According to GGA-PBE, the (001) surface of IrCoSi2 (P21) (4.6 Å film) has a specific surface energy of 1.5 J m⁻².

At the WC level, a (100) film of TiCu (about 8 Å thick) shows a density of states within about 0.2 eV of the Fermi energy of 0.998 states/eV per atom.